Calculated properties

LaMg2 (110) [Fd-3m]/CdSnAs2 (110) [I-42d] stack / r²SCAN+rVV10 / closest atomic contact across the interface 2.59 Å / interface dipole -1.03 eV
NiAs (10-10) [P63/mmc]/ZrN (100) [Fm-3m] stack / r²SCAN+rVV10 / work of separation (WoS) 1.72 J/m2 / closest atomic contact across the interface 2.69 Å / contact potential difference Φ(NiAs) − Φ(ZrN) 2.89 eV